Calculated properties

ZnWO4 (space group P2/c), (001) surface, 5.0 Å film by PET-OMat-S (machine-learned potential) => surface energy 0.73 J/m²
ordered Cs0.5K0.5F(110) (space group P4/mmm, tetragonal), 11.7 Å film by PET-MAD-S 1.6 (machine-learned potential) => surface energy 0.09 J/m²